{"compound": "BaCoTeO6", "space_group": "P312", "system": "double counting: fixed, kelvin: 600", "method": "PBEsol+DMFT at 600 K with a fixed double counting, paramagnetic", "paramagnet's largest lasting local moment along one axis by DMFT [μB]": 1.0, "largest instantaneous local moment along one axis by DMFT [μB]": 1.55}
{"compound": "MgNiSe2", "space_group": "P-3m1", "system": "double counting: fixed, kelvin: 600", "method": "PBEsol+DMFT at 600 K with a fixed double counting, paramagnetic", "paramagnet's largest lasting local moment along one axis by DMFT [μB]": 1.0, "largest instantaneous local moment along one axis by DMFT [μB]": 1.26}